| compound | system | theory | remark | decadic logarithm of the rate of uptake on H-terminated Ge normalised to that on SiO2 (lower bound, 400 °C) | decadic logarithm of the rate of uptake on H-terminated Ge normalised to that on SiO2 (lower bound, 500 °C) | decadic logarithm of the rate of uptake on H-terminated Ge normalised to that on SiO2 (lower bound, 600 °C) | upper-bound log10 relative uptake rate on H-passivated Ge with respect to SiO2 at 400 °C | upper-bound log10 relative uptake rate on H-passivated Ge with respect to SiO2 at 500 °C | upper-bound log10 relative uptake rate on H-passivated Ge with respect to SiO2 at 600 °C |
|---|---|---|---|---|---|---|---|---|---|
| H-terminated Ge(100)-(2×1) (one H per dimer atom) vs. a-SiO2 (4.1 OH/nm²) | initial uptake of PH3 with no inhibitor, precursor partial pressure 10 Pa | transition-state theory on rev-vdW-DF2//r²SCAN+rVV10 (no better than guessing on published processes) | this method missed its lab check on sticking probabilities; first steps on ideal surfaces, not a film's selectivity; one patch of a glass that a learned potential made; the limits are for a further step that takes 1 s or no time; the slab has a lower form; this approach missed its lab check on selectivity | 1.6 | 1.4 | 1.2 | 10.3 | 9.1 | 8.2 |